DFT results

When Al3InN4 (P-6m2) is calculated with DFT (PBE), the conduction-band effective mass is 0.23 m0.

We ran DFT (PBE) on Ti2ZrPb3O9 (P4/mmm) and found that its conduction-band effective mass is 0.71 m0.

We ran rSCAN on TiHfPb2O6 (R3m) and found that its conduction-band effective mass is 1.34 m0.

We ran r2SCAN meta-GGA on monoclinic hafnium dioxide (P21/c) and found that its conduction-band effective mass is 1.37 m0.

We ran DFT (PBEsol) on SnZrPb2O6 (R3m) and found that its conduction-band effective mass is 0.35 m0.

When HFeO2 (P-1) (at 6 GPa) is calculated with DFT-LDA (remark: doubtful), the conduction-band effective mass is 4.58 m0.

When Ti2PbSrO6 (P4/mmm) (under uniaxial strain of -2% in the [001] direction) is calculated with r2SCAN meta-GGA (remark: doubtful), the conduction-band effective mass is 0.69 m0.

When HgTe (zincblende, F-43m) is measured, the electron mass is 0.03 m_e (300 K, density-of-states). When HgTe (P3221) is calculated with GLLB-SC, the conduction-band effective mass is 0.46 m0.

When Al4GaP5 (Cm) (biaxial ε∥ = +1%, (001) plane) is calculated with DFT (PBEsol), the conduction-band effective mass is 0.34 m0.

When boron nitride (Fmm2) (under uniaxial strain of +2.4% in the [100] direction, other dimensions fixed) is calculated with GFN1-xTB (tight binding), the conduction-band effective mass is 0.98 m0.

Measurements on SiO2 (amorphous) find an electron mass of 0.5 m_e (film, tunnelling effective mass, thermally grown thin oxide, Fowler-Nordheim tunnelling). When orthorhombic tridymite (silicon dioxide) (C2221) (under uniaxial strain of +3% in the [010] direction) is calculated with DFT (PBEsol), the conduction-band effective mass is 0.56 m0.

When TiZrSn2O6 (Pmm2) (under uniaxial strain of +3% in the [001] direction, other dimensions fixed) is calculated with DFT-LDA, the conduction-band effective mass is 0.34 m0.